[PBEsol+D3] Au2BrClI4 in Pm (remark: doubtful): me* = 0.41 m0
[HSE06] O4VY in I41/amd, (100) plane strained biaxially by -2%: me* = 1.06 m0
[WC] IrNbPb in F-43m: me* = 0.23 m0
[rev-vdW-DF2] C16H28N2S2Zn in C2: me* = 3.25 m0
[PBEsol] pyrochlore La2O7Sn2, -2% uniaxial deformation along [001]: me* = 0.35 m0
[r²SCAN+D4] GaSCl in Amm2, +1.5% biaxial strain in the (001) plane, other dimensions held: me* = 0.32 m0
[LAK] Br2GeI2Rb2 in I4/mmm: me* = 0.22 m0
[mTASK] Br2Ga in Cm, lattice fixed to that of GaI2 (remark: doubtful): me* = 4.35 m0
[r²SCAN+D3(BJ)-ATM] BrRb in R3m, lattice fixed to that of RbCl: me* = 0.36 m0
[TASK] ferroelectric LiO3Ta in R3c, +2% uniaxial deformation along [1-100] (remark: doubtful): me* = 0.92 m0
[optB88-vdW] CsPo in Pbam: me* = 0.67 m0
[HSE06] MgO7Si2Zn2 in P-421m: me* = 0.40 m0
[LAK] Ba2BiKO5 in Immm, (010) plane strained biaxially by -0.5%: me* = 0.74 m0
[r2SCAN] SrCa2Ga4O9 in R32: me* = 0.34 m0
[r²SCAN+D4] C6H5FN2 in P-1 (remark: doubtful): me* = 5.07 m0
[PBEsol+D3(BJ)] CS2 in Pbcn (remark: doubtful): me* = 1.70 m0
[rVV10] C6H11NSe5 in P1, at 2 gigapascals: me* = 1.22 m0
[PBEsol] K7Ag5Sb4O16 in P2: me* = 0.51 m0
[HSE06] LiSc2NbO6 in P21/c: me* = 1.39 m0
[rVV10] CH3Br in P21/c, on the lattice of CH3Cl (remark: doubtful): me* = 2.43 m0
[AM05] Lu2SSe2 in Immm, -1% uniaxial strain along [001]: me* = 0.34 m0
[r²SCAN+D3(BJ)-ATM] CaO7V2Zn in C2: me* = 2.23 m0
[rSCAN] O6P2PdSr in R3: me* = 0.68 m0
[LDA] BaGe3Te4 in Pm, (100) plane strained biaxially by -0.75%: me* = 0.27 m0